Simulation summary

[HSEsol] K2CdSiSe4 (I-4), +0.5% uniaxial strain along [110]: calculated direct band gap = 2.827 eV
[HSE06] hexagonal diamond silicon (P63/mmc, hexagonal): calculated direct band gap = 1.805 eV; vs experimental value: Si (Fd-3m): smallest direct gap = 3.35 eV (298 K, unstrained, E0' transition at zone centre)